Simulation summary

At the PBE level, Co3 Pd2 Pt2 (space group I4/mmm) shows a D(E) averaged from about 0.2 eV below to about 0.2 eV above E_F of 1.175 states/eV per atom, a spin polarisation near the Fermi level of -45.66 % and a largest atomic spin magnetic moment of 1.875 μ_B.
At the PBEsol level, a 2D sheet of Cd1 Ni1 Te4 Ti1 (isotropic in-plane strain of +1.5%) shows a D(E) averaged from about 0.2 eV below to about 0.2 eV above E_F of 0.863 states/eV per atom and a largest atomic spin magnetic moment of 0.010 μ_B.
At the PBE level, TaNb3VN5 (space group Cm) (-1.2% biaxial strain in the (001) plane) shows a D(E) averaged from about 0.2 eV below to about 0.2 eV above E_F of 0.133 states/eV per atom.
At the PBE level, C5 Hf1 Nb2 Ta2 (space group Imm2) (+3% biaxial (001) strain at constant perpendicular cell length) shows a D(E) averaged from about 0.2 eV below to about 0.2 eV above E_F of 0.320 states/eV per atom, an elastic strain energy of 42.20 meV per atom and a mean in-plane stress (negative in compression) of 18.97 GPa.